DFT results

pristine Co(0001), ordered monolayer of the thiol C2H6S (R-SH → RS* + ½ H2, R = ethyl), coverage 5.44 molecules nm⁻², 2 per surface cell by BEEF-vdW on rev-vdW-DF2 geometries (remark: not checked against measurements; uncertain by about 0.2 μB) -> change in the ferromagnetic slab's spin magnetic moment on monolayer formation -0.4 μB per molecule